Calculated properties

According to r2SCAN+rVV10, the reaction S-S + CH3OH → S-OCH3 + H-S of one molecule with one S-S bond in GeS₂ (amorphous) (at one 2.05 Å bond picked as typical, with the attacked S bonded to 1 S and 1 Ge, and the leaving S to 1 S and 1 Ge at an angle of 101° to the bond, before the molecule comes) (remark: a learned potential made the glass) has a QTAIM charge of the attacked S center of -0.32 e and a Bader charge of the leaving sulfur of -0.31 e.